Simulation summary

GGA-PBEsol predicts that cubic ScRuSb (No. 216) has an atomic volume of 20.3 Å^3/atom.
r2SCAN+D4 predicts that trigonal Cd2SCl2 (No. 164) has an atomic volume of 23.0 Å^3/atom.